DFT results

- ZnTe, interstitial Al (Al_i): DD-RSH-CAM (remark: a lower state may be missing; the guest may have taken a host atom's site; this method missed its lab check on levels) emission width at 300 K (electron capture at charge +2) 0.32 eV
- the gas-phase dissociative ionization e⁻ + SiCl(OEt) → SiCl⁺ + OEt + 2 e⁻: PBE0-D3(BJ)//ωB97X-D3(BJ) (remark: not checked against measurements; a structure keeps a stray imaginary mode) thermochemical threshold energy at 0 K 11.99 eV
- CuAu-I GaAlAs2, interstitial O (O_i), atomically ordered alloy, each species in equilibrium with its pure elemental phase: r2SCAN with HSE06 band edges (remark: a lower state may be missing; not checked against measurements) formation energy with Fermi level in mid gap -1.52 eV, most stable charge with Fermi level in mid gap 0.00 e
- WN (space group Pm-3m), Mn substitutional on W (MnW): optB86b-vdW on r2SCAN geometries magnetic moment of Mn 1.35 μB
- amorphous In-Zn-O with In:Zn = 1:3, O atom (of a hydroxyl; neighbours Zn at 1.96 Å (which has 4 O), Zn at 2.10 Å (5 O), Zn at 2.13 Å (4 O); H at 0.981 Å; 0.98 Å from the defect) at interstitial H (charge +1; as a hydroxyl; nearest metals Zn at 2.5 Å, Zn at 2.5 Å, Zn at 2.6 Å, Zn at 2.6 Å and Zn at 2.6 Å), spectrum broadened by 1 eV, photon energies calibrated using the experimental ZnO peak: r2SCAN with half a core hole (remark: not checked against measurements; a learned potential made the glass; includes a lasting rearrangement of the glass) peak cross-section of the O K-edge absorption (1st of 2 peaks) 0.97 Mb, peak cross-section of the O K-edge absorption (2nd of 2 peaks) 1.28 Mb
- bcc Mo(110) / 44.3 O atoms per nm² / bcc W(110) junction, listed bottom to top, strain ≤ 0.3%, close-packed rows parallel: RPBE (remark: the same calculation in r2SCAN missed its lab check; an idealized interface; the parted faces rebuild; a small or negative work is unsure; a lower structure may exist) work of separation (at the weakest cut) -0.01 J/m²
- the gas-phase reaction MoI3 → MoI2 + I: a collision-limit estimate on CCSD(T)//PBE0-D3(BJ) with Lindemann falloff (remark: not checked against measurements) log10 of an upper bound on the rate constant in s⁻¹ (300 °C, in 100 Pa of N2) -9.9
- clean Si(001)-(2×1) with one subsurface P atom just below the reaction site, reaction PH3(g) → PH2* + H* (dissociative adsorption) at the two atoms of one dimer (bare Si and bare Si), A = 2.36 nm² per surface cell: HSE06-D3(BJ)//r2SCAN+rVV10 (remark: r2SCAN+rVV10 missed its lab check on barriers; its electronic state is in doubt; the adsorbed state is at another site) activation barrier (from the adsorbed state) 0.71 eV